With DFT (r2SCAN), we obtain for Pt2Cu3Zn4 [C2/m] a theoretical band gap with spin-orbit coupling of 0.00 eV. Calculations on CuGeTeO6 [C2/c] with r2SCAN shifted to the HSE06 gap yield an onset of direct absorption at 1 per μm of 3.87 eV, a theoretical onset above band gap of 0.05 eV, an onset of direct absorption at 10 per μm of 3.93 eV, a direct absorption at 589 nm of 0.00 per μm and an efficiency of an ideal solar cell 0.5 μm thick by direct absorption of 0.1 %. With r2SCAN+rVV10, we obtain for Cs3Ca2SnCl9 [P-3m1] a formation energy of -2.35 eV/atom. Calculations on Ni9IrZn2 [P4/mmm] with DFT (r2SCAN) yield a mean interband ε2 from 800 to 2500 nm of 60.